First-principles data

Ru(10-15) with adsorbed CHCCCH was studied in RPBE//rev-vdW-DF2 (remark: the same calculation in rev-vdW-DF2 missed its lab check), where its adsorption energy E_ads (negative = bound) equals -3.66 eV and its ΔE_f [CH4(g)/H2(g) reference] equals 5.36 eV. Within r2SCAN+rVV10, Al(NMe2)3 adsorbed on bare C54-TiSi2(001) (coverage 0.64 per nm², intact) (remark: not checked against measurements; the thin slab distorts; counts from the monomer, though the vapour can be largely dimers; the surface is metastable, as it has a lower form) is found to have an adsorption energy (negative if bound) of -3.09 eV. Within RPBE-D3//r2SCAN+rVV10, hexafluoroacetylacetone (enol) adsorbed on hydroxylated α-Al2O3(0001), with 15.3 bridging OH per nm² (intact molecule, surface coverage 0.73 nm^-2) (remark: not checked against measurements; at best metastable, as a reacted form is lower in r2SCAN+rVV10) is found to have an adsorption energy (negative if bound) of -0.68 eV. Within r2SCAN+rVV10, (3-aminopropyl)triethoxysilane adsorbed on bare Cu(111) (intact molecule, surface coverage 0.67 nm^-2) (remark: this method missed its lab check) is found to have an adsorption energy (negative if bound) of -1.86 eV. SiCl4 on the Ge(100)-(2×1):H surface, one H on every dimer atom (intact molecule, surface coverage 0.78 nm^-2) was studied in RPA+rSE@PBEsol//r2SCAN+rVV10 (remark: not checked against measurements), where its adsorption energy (negative if bound) equals -0.37 eV. Within RPBE-D3//r2SCAN+rVV10, C2H4 bound to hydroxylated monoclinic HfO2(-111), areal OH densities: terminal 2.3/nm², bridging 2.3/nm² (intact molecule, surface coverage 0.76 nm^-2) (remark: not checked against measurements) is found to have an adsorption energy (negative if bound) of -0.48 eV. Within r2SCAN+rVV10, N(ads) on bare Cu2O(111), atomic adsorption (θ = 0.81 nm⁻²) (remark: not checked against measurements; distant slab atoms move, so it may depend on the cell's size; the surface is metastable, as it has a lower form) is found to have an adsorption energy (negative if bound) of -2.62 eV and an E(adsorbate/surface) − E(surface) − ½E(N2) of 2.17 eV. IrCp(CO)2 adsorbed on Ir(111) was studied in r2SCAN+rVV10//rev-vdW-DF2 (remark: the same calculation in rev-vdW-DF2 missed its lab check), where its adsorption energy E_ads (negative = bound) equals -4.08 eV and its E_form using solid Ir and CH4, H2O and H2 gases as references equals 7.54 eV. EtOH adsorbed on amorphous InGaZnO4 with 6.9 OH per nm² (intact molecule, surface coverage 0.86 nm^-2) was studied in r2SCAN+rVV10 (remark: not checked against measurements; one small patch, and a learned potential made the glass; the surface is metastable, as it has a lower form), where its adsorption energy (negative if bound) equals -1.16 eV. HfBr4 on CH3-passivated amorphous SiO2 with 4.1 Si-bound CH3 groups per square nanometre (intact molecule, surface coverage 0.69 nm^-2) was studied in rev-vdW-DF2//r2SCAN+rVV10 (remark: not checked against measurements; one small patch, and a learned potential made the glass), where its adsorption energy (negative if bound) equals -0.71 eV. Within HSE06-D3//r2SCAN+rVV10, Sn(NMe2)4 adsorbed on amorphous Si3N4 with 4.3 NH2 and 4.3 NH per nm² (intact molecule, surface coverage 0.86 nm^-2) (remark: not checked against measurements; partly dissociated, with a bond stretched by over 18%; one small patch, and a learned potential made the glass; the surface is metastable, as it has a lower form; a bond of the surface opens) is found to have an adsorption energy (negative if bound) of -1.62 eV. Within RPBE//rev-vdW-DF2, C2H4 adsorbed at the Ru/Si-terminated (110) face of CsCl-type RuSi (remark: the same calculation in rev-vdW-DF2 missed its lab check) is found to have an adsorption energy E_ads (negative = bound) of -0.29 eV and a ΔE_f [CH4(g)/H2(g) reference] of 2.14 eV. CO adsorption on isolated single-layer h-BN without a substrate (intact molecule, surface coverage 0.74 nm^-2) was studied in RPBE-D3//r2SCAN+rVV10 (remark: not checked against measurements), where its adsorption energy (negative if bound) equals -0.12 eV. Within RPBE//rev-vdW-DF2, H2O adsorbed on Mo(111) (remark: the same calculation in rev-vdW-DF2 missed its lab check) is found to have an adsorption energy E_ads (negative = bound) of -0.41 eV. Within ωB97M-V//r2SCAN+rVV10, dicobalt hexacarbonyl tert-butylacetylene adsorbed on 4H-SiC(0001), with one OH on each top Si atom (intact molecule, surface coverage 0.56 nm^-2) (remark: not checked against measurements; an idealized termination) is found to have an adsorption energy (negative if bound) of -0.91 eV. MgCp2 adsorbed on TiN(111), with a full layer of NH in the places of the next N (intact molecule, surface coverage 1.08 nm^-2) was studied in rev-vdW-DF2 (remark: not checked against measurements; an idealized termination), where its adsorption energy (negative if bound) equals -0.48 eV.